DFT results

adsorbate-free Mo(110), surface Mo atom (bonded to 10 Mo, and to 2 Cl of the adsorbate; 0.2 Å above the adsorbate-free surface's top heavy atom) beside the adsorbed product of the step WCl4* → WCl3* + Cl* (earlier: WCl5 dissociates at its bond to Cl), coverage 0.89 per nm² by r²SCAN+rVV10 (remark: the product may have lower forms) → shortest Mo–Mo bond 2.65 angstrom, maximum Mo–Mo bond length 3.22 angstrom, distance from Mo to the nearest Cl atom of the adsorbate 2.60 angstrom, largest Mo(surface)–Cl(adsorbate) bond distance 2.68 angstrom